{"formula": "ordered PbSe0.25S0.5Te0.25", "sg": "Cmmm", "xc": "DFT-HSE06", "remark": "doubtful: the cell and its end members may not have kept one structure", "energy of mixing from Pb4Se3Te and Pb4S3Te in the Cmmm structure [meV/atom]": 19.37}